Simulation summary

Compound, Space group, System, Method, Remark, Result
4H-SiC, P63mc, "S_Si center, 4H polytype, charge 0, Cs symmetry, further mode above the host's phonon bands: the highest of 2, largest on a C with 3 Si as neighbours", DFT (r2SCAN), -, harmonic vibrational frequency 1012 cm⁻¹
"initially bare tetragonal SrTiO3(001), TiO2-ended, after replacing 14.9 O per nm² by S", -, 1.21 nm² supercell, r2SCAN+rVV10, "a rebuilt layer, which a real surface needn't reach; from a provisional projection", average ICOHP of uncleaved titanium–oxygen back bonds before the surface is modified (raised surface Ti with 3 added S attached) -5.66 eV; ⟨ICOHP⟩ of intact Ti–O back bonds after modification (lifted surface Ti carrying 3 added S) -6.40 eV
"Hf (hcp) bicrystal with a (11-26) symmetric tilt boundary, rotation axis [1-100]", -, -, DFT (PBEsol), not checked against measurements; a lower structure may exist, work of separation into two free surfaces 3.52 J m⁻²
"Al(CH3O)I2 adsorbate on D0₂₃-type ZrAl3(110), Al termination", -, -, rev-vdW-DF2, this method missed its lab check on binding energies, "harmonic ΔG_ads at 200 °C, 10 Pa -1.60 eV; harmonic ΔG_ads at 300 °C, 10 Pa -1.31 eV; harmonic ΔG_ads at 400 °C, 10 Pa -1.02 eV"
amorphous In-Ga mixed oxide with a molar In-to-Ga ratio of 1:5, -, nearest metal to an H on metal at an O vacancy holding two H (charge +2), HSE06 ΔSCF on r2SCAN geometries, "not checked against measurements; a learned potential made the glass; without the cell's charged background, about 0.2 eV higher per unit of positive charge; some sites include a lasting rearrangement of the glass", "average Ga 2p chemical shift at 9 gallium sites from the mean gallium binding energy in the defect-free film 0.23 eV; Ga 2p BE shift vs. the defect-free film's Ga mean (lowest of 9 Ga sites) -0.12 eV; Eb(Ga 2p, highest of 9 Ga sites) − Eb(Ga 2p, defect-free film mean) 0.58 eV; Ga 2p XPS binding energy shift from the gallium average of the defect-free film, mean of the 4 sites coordinated to 3 O and 1 H 0.37 eV; Ga 2p XPS binding energy shift from the gallium average of the defect-free film, mean of the 5 sites coordinated to 4 O and 1 H 0.12 eV"
substitutional bismuth on an tantalum site in a-TaC, -, "mean across local environments, one per site", DFT (r2SCAN), not checked against measurements; a learned potential made the glass; some hops don't start from their lowest state; some hops differ from the host atom's; only 1 site gave a value; sites were chosen for an easy hop of the host's atom, activation energy offset from tantalum self-diffusion by vacancy hopping (migration energy difference minus vacancy binding energy) -1.67 eV
AlN, F-43m, "Al-site Mg at the (111) ISF, charge q = -1, vs. the same site in the bulk on the polar fault's lower-energy side", HSE06 on r2SCAN geometries (VASP), not checked against measurements; uncertain by about 0.02 eV from the potential step across the fault, "site energy ΔE in a hexagonal (h) stacking environment, 0.3 Å from the centre of the planar defect towards the cation-terminated face 0.257 eV; site energy E_site in hexagonal (ABA) stacking at a distance of 2.2 Å from the central plane of the fault in the anion-face direction 0.055 eV; site energy at 4.7 Å from the fault center toward the anion face (cubic stacking) -0.022 eV"
amorphous In-Zn oxide (In:Zn = 5:1), -, "O atom (neighbours Zn at 2.02 Å (which has 4 O), In at 2.09 Å (6 O), In at 2.21 Å (6 O), In at 2.29 Å (6 O)), defect-free, quenched sample 6, 1 eV broadening, energy scale calibrated to ZnO's measured peak", r2SCAN with a full core hole, such values missed their lab check; a learned potential made the glass, "E_onset (O K-edge, σ = 0.25 Mb) 531.79 eV; O K-edge XAS intensity-weighted average energy (IWAE, 528–548 eV) 538.17 eV; O K-edge XANES peak energy (peak 1 of 2) 533.9 eV; O K-edge XAS peak position (peak 2 of 2) 538.0 eV"